Calculated properties

Mn₅Ga (Cmmm) by DFT-r2SCAN => atomic volume 14.6 A^3/atom
Mn₃PaO₆ (P1) by DFT-HSE06 => atomic volume 12.4 A^3/atom
Sc4SiS2 (Cmc21), (130) surface by DFT-r2SCAN => surface formation energy 0.93 J/m²
Tl₂BaO₂ (R-3m) by DFT-r2SCAN => net magnetic moment μ 0.00 Bohr magnetons per atom
magnesium hafnate (R3c), (0001)-oriented surface by DFT-r2SCAN (remark: may be polar) => surface formation energy 1.93 J/m²
Ruddlesden–Popper Sr₃V₂O₇ (I4/mmm) by DFT-r2SCAN => E_f -3.04 eV per atom
KNa2BO3 (Pmmn) by DFT-HSE06 => calculated smallest direct gap 4.99 eV
KAlTe2 (I4/mcm) by diffusion Monte Carlo on cohesion (with LDA's fixed nodes) => diffusion Monte Carlo cohesive energy 3.31 eV per atom